DFT results

Q: What does r2SCAN give for Zr-doped InGaZnO4 (R3m, 25% of Zn sites substituted, 3.1×10²¹ cm⁻³) (crystalline, separate Ga and Zn layers, periodic dopants (q = 0), undoped r2SCAN cell, w/o SOC) (remark: the same calculation in HSE06 missed its lab check)?
A: The Moss–Burstein shift from rigid-band filling of the pure host to the same electron concentration is 2.686 eV, the electron optical mass (pristine host, rigid-band model, same carrier concentration) is 0.797 mₑ and the unscreened intraband plasma energy ħω_p of the dopant-free host with the Fermi level rigidly shifted to the same electron density is 3.26 eV.

Task: estimate the TASK on r2SCAN geometries result for InP:S (F-43m, N_S = 7.3×10²⁰ cm⁻³, 3.7% of P sites) (neutral dopants in a periodic supercell, lattice constants fixed at the undoped r2SCAN+rVV10 values, without SOC) (remark: the same calculation in HSE06 missed its lab check; the sampled k-points may miss some valleys).
Answer: increase in the absorption threshold energy on adding the same number of electrons to the undoped host in jellium 0.815 eV, conductivity effective mass of the undoped host with an equal electron concentration in jellium 0.287 mₑ and unscreened free-carrier plasma energy of the undoped crystal with as many electrons and a uniform neutralising background 1.87 eV

Q: What does TASK on r2SCAN geometries give for InAs (F-43m) with Cd on 3.7% of the In sites (6.6×10²⁰ cm⁻³) (periodic array of neutral dopants, at the undoped r2SCAN+rVV10 lattice, no spin-orbit coupling) (remark: the same calculation in HSE06 missed its lab check)?
A: The upward shift of the absorption onset energy is 0.385 eV, the optical (conductivity) effective mass of holes is 0.473 mₑ and the unscreened plasma frequency is 1.39 eV.

Task: estimate the TASK on r2SCAN geometries result for InAs:Mg (F-43m, N_Mg = 5.6×10²⁰ cm⁻³, 3.12% of In sites) (neutral dopants in a periodic supercell, lattice constants fixed at the undoped r2SCAN+rVV10 values, without SOC) (remark: the same calculation in HSE06 missed its lab check).
Answer: Burstein–Moss shift ΔEBM (undoped host, rigid bands, same hole concentration) 0.365 eV, hole optical mass from rigid-band filling of the pure host to the same carrier concentration 0.460 mₑ and unscreened intraband plasma energy ħω_p of the dopant-free host with the Fermi level rigidly shifted to the same hole density 1.29 eV

Task: estimate the TASK on r2SCAN geometries result for InAs:S (F-43m, N_S = 5.6×10²⁰ cm⁻³, 3.12% of As sites) (neutral dopants in a periodic supercell, lattice constants fixed at the undoped r2SCAN+rVV10 values, without SOC) (remark: the same calculation in HSE06 missed its lab check; the sampled k-points may miss some valleys).
Answer: increase in the absorption threshold energy on adding the same number of electrons to the undoped host in jellium 1.363 eV, conductivity effective mass of the undoped host with an equal electron concentration in jellium 0.261 mₑ and unscreened free-carrier plasma energy of the undoped crystal with as many electrons and a uniform neutralising background 1.71 eV

Q: What does LAK on r2SCAN geometries give for β-Ga2O3 (C2/m) with W on 1.67% of the Ga sites (6.3×10²⁰ cm⁻³) (periodic array of neutral dopants, site beside 6 O, at the undoped r2SCAN lattice, site symmetry m, no spin-orbit coupling) (remark: the same calculation in HSE06 missed its lab check; dopant states pin the Fermi level, so the carrier count is an estimate)?
A: The Moss–Burstein shift from rigid-band filling of the pure host to the same electron concentration is 0.236 eV, the electron optical mass (pristine host, rigid-band model, same carrier concentration) is 0.301 mₑ and the unscreened intraband plasma energy ħω_p of the dopant-free host with the Fermi level rigidly shifted to the same electron density is 0.590 eV.

Task: estimate the r2SCAN result for InAs:Sn (F-43m, N_Sn = 5.6×10²⁰ cm⁻³, 3.12% of In sites) (neutral dopants in a periodic supercell, lattice constants fixed at the undoped r2SCAN+rVV10 values, without SOC) (remark: the same calculation in HSE06 missed its lab check; the sampled k-points may miss some valleys).
Answer: increase in the absorption threshold energy on adding the same number of electrons to the undoped host in jellium 1.417 eV, conductivity effective mass of the undoped host with an equal electron concentration in jellium 0.237 mₑ and unscreened free-carrier plasma energy of the undoped crystal with as many electrons and a uniform neutralising background 1.80 eV

Q: What does HSE06 on r2SCAN geometries give for InP:Si (F-43m, N_Si = 7.3×10²⁰ cm⁻³, 3.7% of In sites) (neutral dopants in a periodic supercell, lattice constants fixed at the undoped r2SCAN+rVV10 values, without SOC) (remark: this method missed its lab check)?
A: The Moss–Burstein shift from rigid-band filling of the pure host to the same electron concentration is 1.114 eV, the electron optical mass (pristine host, rigid-band model, same carrier concentration) is 0.273 mₑ and the unscreened intraband plasma energy ħω_p of the dopant-free host with the Fermi level rigidly shifted to the same electron density is 1.92 eV.

Q: What does LAK on r2SCAN geometries give for InAs:Zn (F-43m, N_Zn = 6.6×10²⁰ cm⁻³, 3.7% of In sites) (neutral dopants in a periodic supercell, lattice constants fixed at the undoped r2SCAN+rVV10 values, without SOC) (remark: the same calculation in HSE06 missed its lab check)?
A: The Burstein–Moss shift ΔEBM (undoped host, rigid bands, same hole concentration) is 0.382 eV, the hole optical mass from rigid-band filling of the pure host to the same carrier concentration is 0.494 mₑ and the unscreened intraband plasma energy ħω_p of the dopant-free host with the Fermi level rigidly shifted to the same hole density is 1.35 eV.

Task: estimate the HSE06 on r2SCAN geometries result for InAs (F-43m) with Mg on 3.7% of the In sites (6.6×10²⁰ cm⁻³) (periodic array of neutral dopants, at the undoped r2SCAN+rVV10 lattice, no spin-orbit coupling) (remark: this method missed its lab check).
Answer: Burstein–Moss shift ΔEBM (undoped host, rigid bands, same hole concentration) 0.414 eV, hole optical mass from rigid-band filling of the pure host to the same carrier concentration 0.457 mₑ and unscreened intraband plasma energy ħω_p of the dopant-free host with the Fermi level rigidly shifted to the same hole density 1.41 eV

Task: estimate the HSE06 on r2SCAN geometries result for P63mc GaN containing 1.2×10²¹ cm⁻³ of Be_Ga substitutional defects (2.78% of Ga sites) (without spin-orbit coupling, periodic arrangement of neutral dopant atoms, undoped bulk r2SCAN cell dimensions) (remark: this method missed its lab check).
Answer: upward shift of the absorption onset energy 0.236 eV, optical (conductivity) effective mass of holes 1.28 mₑ and unscreened plasma frequency 1.15 eV

Q: What does HSE06 on r2SCAN geometries give for the P42/mnm phase of SnO2 containing 1.1×10²¹ fluorine atoms per cm³ in place of 2.08% of its oxygen atoms (without spin-orbit coupling, periodic arrangement of neutral dopant atoms, undoped bulk r2SCAN cell dimensions) (remark: this method missed its lab check)?
A: The Moss–Burstein shift from rigid-band filling of the pure host to the same electron concentration is 1.510 eV, the electron optical mass (pristine host, rigid-band model, same carrier concentration) is 0.386 mₑ and the unscreened intraband plasma energy ħω_p of the dopant-free host with the Fermi level rigidly shifted to the same electron density is 2.03 eV.

Q: What does r2SCAN give for InP:Te (F-43m, N_Te = 6.1×10²⁰ cm⁻³, 3.12% of P sites) (neutral dopants in a periodic supercell, lattice constants fixed at the undoped r2SCAN+rVV10 values, without SOC) (remark: the same calculation in HSE06 missed its lab check)?
A: The Moss–Burstein shift from rigid-band filling of the pure host to the same electron concentration is 0.995 eV, the electron optical mass (pristine host, rigid-band model, same carrier concentration) is 0.271 mₑ and the unscreened intraband plasma energy ħω_p of the dopant-free host with the Fermi level rigidly shifted to the same electron density is 1.77 eV.

Q: What does r2SCAN give for P63mc ZnO containing 1.2×10²¹ cm⁻³ of In_Zn substitutional defects (2.78% of Zn sites) (without spin-orbit coupling, periodic arrangement of neutral dopant atoms, undoped bulk r2SCAN cell dimensions) (remark: the same calculation in HSE06 missed its lab check)?
A: The Moss–Burstein shift from rigid-band filling of the pure host to the same electron concentration is 1.353 eV, the electron optical mass (pristine host, rigid-band model, same carrier concentration) is 0.470 mₑ and the unscreened intraband plasma energy ħω_p of the dopant-free host with the Fermi level rigidly shifted to the same electron density is 1.86 eV.

Task: estimate the r2SCAN result for cubic In2O3 (Ia-3) doped with 1.9×10²¹ cm⁻³ F (4.17% of the O sites) (without spin-orbit coupling, periodic arrangement of neutral dopant atoms, undoped bulk r2SCAN cell dimensions) (remark: the same calculation in HSE06 missed its lab check).
Answer: Moss–Burstein shift from rigid-band filling of the pure host to the same electron concentration 1.716 eV, electron optical mass (pristine host, rigid-band model, same carrier concentration) 0.463 mₑ and unscreened intraband plasma energy ħω_p of the dopant-free host with the Fermi level rigidly shifted to the same electron density 2.38 eV

Task: estimate the TASK on r2SCAN geometries result for InP:Mg (F-43m, N_Mg = 6.1×10²⁰ cm⁻³, 3.12% of In sites) (neutral dopants in a periodic supercell, lattice constants fixed at the undoped r2SCAN+rVV10 values, without SOC) (remark: the same calculation in HSE06 missed its lab check).
Answer: Burstein–Moss shift ΔEBM (undoped host, rigid bands, same hole concentration) 0.329 eV, hole optical mass from rigid-band filling of the pure host to the same carrier concentration 0.497 mₑ and unscreened intraband plasma energy ħω_p of the dopant-free host with the Fermi level rigidly shifted to the same hole density 1.30 eV

Q: What does LAK on r2SCAN geometries give for Nb-doped InGaZnO4 (R3m, 11.1% of In sites substituted, 1.4×10²¹ cm⁻³) (periodically doped crystal, Ga and Zn segregated by layer, neutral dopants in a Cs configuration, cell held at the pristine r2SCAN size and shape, no spin-orbit interaction) (remark: the same calculation in HSE06 missed its lab check; another form is close in energy, and other methods may prefer it)?
A: The Moss–Burstein shift from rigid-band filling of the pure host to the same electron concentration is 1.323 eV, the electron optical mass (pristine host, rigid-band model, same carrier concentration) is 0.466 mₑ and the unscreened intraband plasma energy ħω_p of the dopant-free host with the Fermi level rigidly shifted to the same electron density is 2.01 eV.

Q: What does r2SCAN give for SnO2 (P42/mnm) with W on 2.08% of the Sn sites (5.7×10²⁰ cm⁻³) (periodic array of neutral dopants, at the undoped r2SCAN lattice, no spin-orbit coupling) (remark: the same calculation in HSE06 missed its lab check)?
A: The Moss–Burstein shift from rigid-band filling of the pure host to the same electron concentration is 1.027 eV, the electron optical mass (pristine host, rigid-band model, same carrier concentration) is 0.344 mₑ and the unscreened intraband plasma energy ħω_p of the dopant-free host with the Fermi level rigidly shifted to the same electron density is 1.52 eV.

Task: estimate the HSE06 on r2SCAN geometries result for cubic In2O3 (Ia-3) doped with 1.9×10²¹ cm⁻³ Sn (6.25% of the In sites) (neutral impurity under periodic boundary conditions, site surrounded by 6 O, site-symmetry group -3, cell held at the undoped r2SCAN lattice, without spin-orbit coupling) (remark: this method missed its lab check; another form is close in energy, and other methods may prefer it).
Answer: Moss–Burstein shift from rigid-band filling of the pure host to the same electron concentration 1.735 eV, electron optical mass (pristine host, rigid-band model, same carrier concentration) 0.440 mₑ and unscreened intraband plasma energy ħω_p of the dopant-free host with the Fermi level rigidly shifted to the same electron density 2.45 eV

Task: estimate the HSE06 on r2SCAN geometries result for Si-doped ZnO (P63mc, 2.08% of Zn sites substituted, 8.8×10²⁰ cm⁻³) (without spin-orbit coupling, periodic arrangement of neutral dopant atoms, undoped bulk r2SCAN cell dimensions) (remark: this method missed its lab check).
Answer: Moss–Burstein shift from rigid-band filling of the pure host to the same electron concentration 1.632 eV, electron optical mass (pristine host, rigid-band model, same carrier concentration) 0.494 mₑ and unscreened intraband plasma energy ħω_p of the dopant-free host with the Fermi level rigidly shifted to the same electron density 2.22 eV

Q: What does HSE06 on r2SCAN geometries give for InP:Te (F-43m, [Te] = 1.2×10²¹ cm⁻³, 6.25% of the P sublattice) (neutral dopants in a periodic supercell, lattice constants fixed at the undoped r2SCAN+rVV10 values, without SOC) (remark: this method missed its lab check; the sampled k-points may miss some valleys)?
A: The increase in the absorption threshold energy on adding the same number of electrons to the undoped host in jellium is 1.182 eV, the conductivity effective mass of the undoped host with an equal electron concentration in jellium is 0.290 mₑ and the unscreened free-carrier plasma energy of the undoped crystal with as many electrons and a uniform neutralising background is 2.41 eV.

Q: What does r2SCAN give for GaAs:Sn (F-43m, [Sn] = 1.4×10²¹ cm⁻³, 6.25% of the Ga sublattice) (without spin-orbit coupling, periodic arrangement of neutral dopant atoms, undoped bulk r2SCAN cell dimensions) (remark: the same calculation in HSE06 missed its lab check; the sampled k-points may miss some valleys)?
A: The increase in the absorption threshold energy on adding the same number of electrons to the undoped host in jellium is 0.943 eV, the conductivity effective mass of the undoped host with an equal electron concentration in jellium is 0.233 mₑ and the unscreened free-carrier plasma energy of the undoped crystal with as many electrons and a uniform neutralising background is 2.85 eV.

Task: estimate the TASK on r2SCAN geometries result for O-doped GaN (P63mc, 1.39% of N sites substituted, 6.1×10²⁰ cm⁻³) (without spin-orbit coupling, periodic arrangement of neutral dopant atoms, undoped bulk r2SCAN cell dimensions) (remark: the same calculation in HSE06 missed its lab check).
Answer: Moss–Burstein shift from rigid-band filling of the pure host to the same electron concentration 1.070 eV, electron optical mass (pristine host, rigid-band model, same carrier concentration) 0.363 mₑ and unscreened intraband plasma energy ħω_p of the dopant-free host with the Fermi level rigidly shifted to the same electron density 1.52 eV

Task: estimate the LAK on r2SCAN geometries result for P63mc ZnO containing 2.6×10²¹ cm⁻³ of Nb_Zn substitutional defects (6.25% of Zn sites) (without spin-orbit coupling, periodic arrangement of neutral dopant atoms, undoped bulk r2SCAN cell dimensions) (remark: the same calculation in HSE06 missed its lab check).
Answer: Moss–Burstein shift from rigid-band filling of the pure host to the same electron concentration 1.965 eV, electron optical mass (pristine host, rigid-band model, same carrier concentration) 0.579 mₑ and unscreened intraband plasma energy ħω_p of the dopant-free host with the Fermi level rigidly shifted to the same electron density 2.51 eV